First-principles data

Calculations on a 2D sheet of GeSe with PBEsol yield a frequency of the lowest Γ-point optical mode (negative values denote imaginary frequencies) of 75.27 cm-1. With PBE, we obtain for trigonal Ge3N4 (P31c, #159) a frequency of the lowest Γ-point optical mode (negative values denote imaginary frequencies) of 112.0 cm-1. With PET-OMAD-S (machine-learned potential), we obtain for HfZrTi2Si8 (Cm) a frequency of the lowest Γ-point optical mode (negative values denote imaginary frequencies) of 125.0 cm-1. Calculations on trigonal ordered Mg0.5Zn0.5Se (P3m1, #156) (biaxially strained by +2.4% in the (0001) plane) with PBE yield a frequency of the lowest Γ-point optical mode (negative values denote imaginary frequencies) of 57.23 cm-1 and a ⟨ε_∞⟩ of 5.949. Calculations on trigonal ordered Mg0.5Zn0.5O (P3m1, #156) (strained +1.5% in shear between [1-100] and [11-20]) with PBE yield a frequency of the lowest Γ-point optical mode (negative values denote imaginary frequencies) of 128.0 cm-1. Calculations on hexagonal Be (P63/mmc, #194) (biaxially strained by -1.6% in the (0001) plane) with PET-MAD-S 1.6 (machine-learned potential) yield a frequency of the lowest Γ-point optical mode (negative values denote imaginary frequencies) of 468.4 cm-1. Calculations on orthorhombic scandium gallium nitride Sc2GaN3 (Immm, #71) (under uniaxial strain of +3.6% in the [100] direction) with PET-OMat-S (machine-learned potential) yield a frequency of the lowest Γ-point optical mode (negative values denote imaginary frequencies) of 93.13 cm-1. Calculations on monoclinic ordered Mg0.5Cd0.25Zn0.25O (Pm, #6) (biaxially strained by +0.8% in the (001) plane) with PBEsol yield a frequency of the lowest Γ-point optical mode (negative values denote imaginary frequencies) of 77.80 cm-1.